Within r²SCAN with half a core hole, a random O atom in amorphous indium gallium zinc oxide with an atomic ratio of In:Ga:Zn = 3:2:1 (defect-free) (remark: such values missed their lab check; a learned potential made the glass) is found to have an E_centroid (O K-edge XAS, 528–548 eV, 1 eV broadening, calibrated to expt. ZnO peak, avg. of the 4 sites bonded to 2 In + 1 Ga + 1 Zn) of 538.77 eV, a normalized first moment of the O K-edge XAS (528 to 548 eV, 1 eV broadening, aligned to the measured ZnO peak), averaged across the 3 sites with bonds to 2 In and 1 Zn of 538.47 eV, a normalized first moment of the O K-edge XAS (528 to 548 eV, 1 eV broadening, aligned to the measured ZnO peak), averaged across the 7 sites with bonds to 3 In and 1 Ga of 538.80 eV, a normalized first moment of the O K-edge XAS (528 to 548 eV, 1 eV broadening, aligned to the measured ZnO peak), averaged across the 5 sites with bonds to 3 In and 1 Zn of 538.37 eV, an O K-edge XAS centroid (528–548 eV, 1 eV broadening, calibrated to the measured ZnO peak, averaged over the 5 O sites bonded to 4 In) of 538.62 eV and a normalized first moment of the O K-edge XAS (528 to 548 eV, 1 eV broadening, aligned to the measured ZnO peak), averaged across the 3 sites with bonds to 1 In and 2 Ga of 539.28 eV. Within r²SCAN with a full core hole, the O atom (of those within 4 Å) whose 1s level changes most at an O vacancy (charge +2) in amorphous InGaZnO4 with a low mass density of 5.24 g cm⁻³ (remark: such values missed their lab check; a learned potential made the glass; some sites aren't minima in HSE06; most sites include a lasting rearrangement of the glass) is found to have a normalized first moment of the O K-edge XAS (528 to 548 eV, 1 eV broadening, aligned to the measured ZnO peak), averaged across the 3 sites with bonds to 2 In and 2 Zn of 538.37 eV, an E_centroid (O K-edge XAS, 528–548 eV, 1 eV broadening, calibrated to expt. ZnO peak, avg. of the 5 sites bonded to 1 In + 1 Ga + 1 Zn) of 538.43 eV, an average defect-induced shift in the oxygen K-edge absorption onset over 35 sites, each referenced to the same atom without the defect of -0.27 eV, a ΔE_onset (O K-edge XAS, same atom with defect minus without, min over 35 sites) of -1.94 eV, a ΔE_onset (O K-edge XAS, same atom with defect minus without, max over 35 sites) of 0.80 eV and a 1σ scatter of the energy shift of the O K-edge XAS onset over 35 sites of 0.63 eV. The O atom (of those within 4 Å) whose 1s level changes most at an O vacancy (charge +2) in amorphous indium gallium zinc oxide with an atomic ratio of In:Ga:Zn = 2:3:1 was studied in LAK with a full core hole on r²SCAN geometries (remark: such values missed their lab check; a learned potential made the glass; some sites include a lasting rearrangement of the glass), where its normalized first moment of the O K-edge XAS (528 to 548 eV, 1 eV broadening, aligned to the measured ZnO peak), averaged across the 8 sites with bonds to 2 In and 1 Ga equals 538.44 eV, its E_centroid (O K-edge XAS, 528–548 eV, 1 eV broadening, calibrated to expt. ZnO peak, avg. of the 5 sites bonded to 2 In + 1 Ga + 1 Zn) equals 538.13 eV, its normalized first moment of the O K-edge XAS (528 to 548 eV, 1 eV broadening, aligned to the measured ZnO peak), averaged across the 7 sites with bonds to 1 In and 2 Ga equals 538.53 eV, its E_centroid (O K-edge XAS, 528–548 eV, 1 eV broadening, calibrated to expt. ZnO peak, avg. of the 4 sites bonded to 1 In + 2 Ga + 1 Zn) equals 538.57 eV, its average defect-induced shift in the oxygen K-edge absorption onset over 36 sites, each referenced to the same atom without the defect equals -0.07 eV and its ΔE_onset (O K-edge XAS, same atom with defect minus without, min over 36 sites) equals -1.65 eV.